| compound | system | theory | remark | result |
|---|---|---|---|---|
| vitreous HfAl₂O₅ | reaction Hf-O + NH3 → Hf-NH2 + H-O of one molecule with one Hf-O bond, attack at the Hf of one HfO6 unit, on a typical 2.12 Å bond whose leaving O is linked to 2 Al and 1 Hf at 117° and 132° to it | transition-state theory on r²SCAN+rVV10 | not checked against measurements; a learned potential made the glass; other bonds change too; may be several orders of magnitude too high; the search is unsure in glasses with a metal; the attacked bond doesn't fully break; no tunnelling or back reaction | log10 of the rate in s⁻¹, normalized per bond, at the equilibrium gas loading for 1 bar and 25 °C -38.0 |
| vitreous Na₂Si₂O₅ | reaction Na-O + NH3 → Na-NH2 + H-O of one molecule with one Na-O bond, at a representative 2.24 Å Na–O bond, with the attacked Na coordinated by 5 O, and the leaving O by 1 Si and 3 Na at 86°, 116° and 120° to that bond | transition-state theory on r²SCAN+rVV10 | not checked against measurements; a learned potential made the glass; other bonds change too; the search is unsure in glasses with a metal; the attacked bond doesn't fully break; includes a lasting rearrangement of the glass; a higher saddle may lie on the way; no tunnelling or back reaction | log10 of the rate in s⁻¹, normalized per bond, at the equilibrium gas loading for 1 bar and 400 °C -7.6; log10 of the rate in s⁻¹, normalized per bond, at the equilibrium gas loading for 1 bar and 900 °C -2.0 |
| vitreous GeSe₂ | reaction Se-Se + HBr → Se-Br + H-Se of one molecule with one Se-Se bond, at one 2.34 Å bond picked for a low transition state and for a low product, with the attacked Se bonded to 1 Se and 1 Ge, and the leaving Se to 1 Se and 1 Ge at an angle of 101° to the bond | transition-state theory on r²SCAN+rVV10 | not checked against measurements; a learned potential made the glass; other bonds change too; the highest of 2 saddles; counted from a lower form of the glass; no tunnelling or back reaction | log10 of the rate in s⁻¹, normalized per bond, at the equilibrium gas loading for 1 bar and 400 °C 0.8; log10 of the rate in s⁻¹, normalized per bond, at the equilibrium gas loading for 1 bar and 900 °C 3.2 |
| vitreous SrTiO₃ | reaction Ti-O + NH3 → Ti-NH2 + H-O of one molecule with one Ti-O bond, attack on Ti in one TiO4 unit, breaking a representative 1.78 Å bond to O with 1 Ti and 3 Sr neighbors at 99°, 108° and 133° to that bond | transition-state theory on r²SCAN+rVV10 | not checked against measurements; a learned potential made the glass; other bonds change too; the search is unsure in glasses with a metal; the attacked bond doesn't fully break; no tunnelling or back reaction | log10 of the rate in s⁻¹, normalized per bond, at the equilibrium gas loading for 1 bar and 400 °C -8.9; log10 of the rate in s⁻¹, normalized per bond, at the equilibrium gas loading for 1 bar and 900 °C -3.0 |
| vitreous HfSiO₄ | reaction Si-O + HCl → Si-Cl + H-O of one molecule with one Si-O bond, representative scissile bond of 1.62 Å, attacked Si center 4-fold coordinated by O, departing O 2-fold by Si with a bond angle of 138° | transition-state theory on r²SCAN+rVV10 | not checked against measurements; a learned potential made the glass; other bonds change too; the search is unsure in glasses with a metal; rough, as the saddle's unstable mode wasn't resolved; the attacked bond doesn't fully break; no tunnelling or back reaction | log10 of the rate in s⁻¹, normalized per bond, at the equilibrium gas loading for 1 bar and 400 °C -8.6; log10 of the rate in s⁻¹, normalized per bond, at the equilibrium gas loading for 1 bar and 900 °C -2.7 |
| amorphous ZnSnO3 | reaction Zn-O + NH3 → Zn-NH2 + H-O of one molecule with one Zn-O bond, at one 1.92 Å bond picked for a low transition state, with the attacked Zn bonded to 4 O, and the leaving O to 2 Zn and 1 Sn at angles of 123° and 125° to the bond | transition-state theory on r²SCAN+rVV10 | not checked against measurements; a learned potential made the glass; other bonds change too; may be several orders of magnitude too high; the search is unsure in glasses with a metal; rough, as the saddle's unstable mode wasn't resolved; the attacked bond doesn't fully break; no tunnelling or back reaction | log10 of the rate in s⁻¹, normalized per bond, at the equilibrium gas loading for 1 bar and 25 °C -11.5 |
| vitreous CaMgSi₂O₆ | reaction Si-O + HF → Si-F + H-O of one molecule with one Si-O bond, for cleavage of one typical Si–O bond of length 1.67 Å, Si center bound to 4 O, departing O bound to 2 Si and 1 Ca, angles at O of 88° and 111° to the bond | transition-state theory on r²SCAN+rVV10 | not checked against measurements; a learned potential made the glass; other bonds change too; may be several orders of magnitude too high; the search is unsure in glasses with a metal; rough, as the saddle's unstable mode wasn't resolved; no tunnelling or back reaction | log10 of the rate in s⁻¹, normalized per bond, at the equilibrium gas loading for 1 bar and 25 °C -8.7 |
| a-Si:H (10% H, H₁₂Si₁₀₈ cell) | reaction Si-H + CH3OH → Si-OCH3 + H2 of one molecule with one Si-H bond, reacting bond 1.5 Å long, chosen for a low transition-state energy, attacked atom Si bonded to H (1.50 Å) and three Si (2.35, 2.45, 2.49 Å), leaving atom H bonded to 1 Si | transition-state theory on r²SCAN+rVV10 | not checked against measurements; a learned potential made the glass; other bonds change too; some cells of the glass have a lower form; counted from a lower form of the glass; no tunnelling or back reaction | log10 of the rate in s⁻¹, normalized per bond, at the equilibrium gas loading for 1 bar and 400 °C -5.4; log10 of the rate in s⁻¹, normalized per bond, at the equilibrium gas loading for 1 bar and 900 °C -1.3 |
| amorphous Al2SiO5 | reaction Si-O + HCl → Si-Cl + H-O of one molecule with one Si-O bond, at one 1.61 Å bond picked as typical, with the attacked Si bonded to 4 O, and the leaving O to 2 Si at an angle of 144° to the bond | transition-state theory on r²SCAN+rVV10 | not checked against measurements; a learned potential made the glass; other bonds change too; may be several orders of magnitude too high; the search is unsure in glasses with a metal; rough, as the saddle's unstable mode wasn't resolved; includes a lasting rearrangement of the glass; no tunnelling or back reaction | log10 of the rate in s⁻¹, normalized per bond, at the equilibrium gas loading for 1 bar and 25 °C -37.5 |
| vitreous Zn₂SiO₄ | reaction Zn-O + CH3OH → Zn-OCH3 + H-O of one molecule with one Zn-O bond, at a representative 2.01 Å Zn–O bond, with the attacked Zn coordinated by 4 O, and the leaving O by 1 Si and 3 Zn at 95°, 123° and 135° to that bond | transition-state theory on r²SCAN+rVV10 | not checked against measurements; a learned potential made the glass; other bonds change too; may be several orders of magnitude too high; the search is unsure in glasses with a metal; includes a lasting rearrangement of the glass; no tunnelling or back reaction | log10 of the rate in s⁻¹, normalized per bond, at the equilibrium gas loading for 1 bar and 25 °C -42.5 |
| vitreous GeS₂ | reaction Ge-S + H2 → Ge-H + H-S of one molecule with one Ge-S bond, one bond selected for low ETS, r = 2.25 Å, CN(attacked Ge) = 4 S, CN(leaving S) = 2 Ge, θ(Ge–S–Ge) = 104° | transition-state theory on r²SCAN+rVV10 | not checked against measurements; a learned potential made the glass; other bonds change too; may be several orders of magnitude too high; the highest of 2 saddles; rough, as the saddle's unstable mode wasn't resolved; includes a lasting rearrangement of the glass; a higher saddle may lie on the way; no tunnelling or back reaction | log10 of the rate in s⁻¹, normalized per bond, at the equilibrium gas loading for 1 bar and 25 °C -5.5 |
| vitreous La₂Si₂O₇ | reaction Si-O + H2 → Si-H + H-O of one molecule with one Si-O bond, for cleavage of one typical Si–O bond of length 1.61 Å, Si center bound to 4 O, departing O bound to 1 Si and 2 La, angles at O of 100° and 143° to the bond | transition-state theory on r²SCAN+rVV10 | not checked against measurements; a learned potential made the glass; the search is unsure in glasses with a metal; the attacked bond doesn't fully break; no tunnelling or back reaction | log10 of the rate in s⁻¹, normalized per bond, at the equilibrium gas loading for 1 bar and 400 °C -12.2; log10 of the rate in s⁻¹, normalized per bond, at the equilibrium gas loading for 1 bar and 900 °C -4.3 |
| vitreous LaAlO₃ | reaction Al-O + H2S → Al-SH + H-O of one molecule with one Al-O bond, attack on Al with 4 O ligands, at one bond of length 1.73 Å selected for a low TS, leaving O attached to 2 Al and 1 La at 114° and 138° relative to the bond | transition-state theory on r²SCAN+rVV10 | not checked against measurements; a learned potential made the glass; other bonds change too; the search is unsure in glasses with a metal; the attacked bond doesn't fully break; includes a lasting rearrangement of the glass; no tunnelling or back reaction | log10 of the rate in s⁻¹, normalized per bond, at the equilibrium gas loading for 1 bar and 400 °C -4.0; log10 of the rate in s⁻¹, normalized per bond, at the equilibrium gas loading for 1 bar and 900 °C -0.2 |
| vitreous GeO₂ | reaction Ge-O + NH3 → Ge-NH2 + H-O of one molecule with one Ge-O bond, representative scissile bond of 1.77 Å, attacked Ge center 4-fold coordinated by O, departing O 2-fold by Ge with a bond angle of 113° | transition-state theory on r²SCAN+rVV10 | not checked against measurements; a learned potential made the glass; other bonds change too; may be several orders of magnitude too high; the attacked bond doesn't fully break; no tunnelling or back reaction | log10 of the rate in s⁻¹, normalized per bond, at the equilibrium gas loading for 1 bar and 25 °C -22.0 |
| amorphous TiSi2O6 | reaction Si-O + NH3 → Si-NH2 + H-O of one molecule with one Si-O bond, at one 1.6 Å bond picked as typical, with the attacked Si bonded to 4 O, and the leaving O to 1 Si and 2 Ti at angles of 100° and 151° to the bond | transition-state theory on r²SCAN+rVV10 | not checked against measurements; a learned potential made the glass; other bonds change too; the search is unsure in glasses with a metal; the attacked bond doesn't fully break; includes a lasting rearrangement of the glass; no tunnelling or back reaction | log10 of the rate in s⁻¹, normalized per bond, at the equilibrium gas loading for 1 bar and 400 °C -8.1; log10 of the rate in s⁻¹, normalized per bond, at the equilibrium gas loading for 1 bar and 900 °C -2.6 |